HSE run on InS2Y (#166) (remark: doubtful: it includes the strain energy of another functional's geometry) finished: heat of formation = -1.6 eV atom⁻¹
GGA-PBEsol run on Co2IrNi2Si10 (#160) finished: heat of formation = -0.5 eV atom⁻¹
HSE run on MoSe4Ti (#35) (remark: doubtful: it includes the strain energy of another functional's geometry) finished: heat of formation = -0.9 eV atom⁻¹
LDA run on Mg2Pb2S2SeTe (#6) finished: heat of formation = -0.8 eV atom⁻¹